{"formula": "glassy Zn2SiO4", "case": "reaction Zn-O + H2O → Zn-OH + H-O of one molecule with one Zn-O bond, at one 2.09 Å bond picked for a low product, with the attacked Zn bonded to 4 O, and the leaving O to 1 Si and 2 Zn at angles of 97° and 137° to the bond, at the transition state", "xc": "r2SCAN+rVV10", "remark": "a learned potential made the glass; a higher saddle may lie on the way", "Zn···O separation of the attacked centre and the leaving atom [angstrom]": 2.89, "interatomic distance from the attacked Zn center to the O of the reacting molecule [angstrom]": 1.92, "r(O_mol···H_transferred) [angstrom]": 1.34, "separation between the departing oxygen and the hydrogen being transferred [angstrom]": 1.11}
{"formula": "glassy InGaZnO4", "case": "reaction Zn-O + HF → Zn-F + H-O of one molecule with one Zn-O bond, at one 1.99 Å bond picked as typical, with the attacked Zn bonded to 4 O, and the leaving O to 3 Zn and 1 In at angles of 107°, 108° and 126° to the bond, in the product", "xc": "r2SCAN+rVV10", "remark": "a learned potential made the glass; other bonds change too; the molecule falls apart with no barrier", "Zn···O separation of the attacked centre and the leaving atom [angstrom]": 2.80, "interatomic distance from the attacked Zn center to the F of the reacting molecule [angstrom]": 2.11, "r(F_mol···H_transferred) [angstrom]": 1.58, "separation between the departing oxygen and the hydrogen being transferred [angstrom]": 0.98}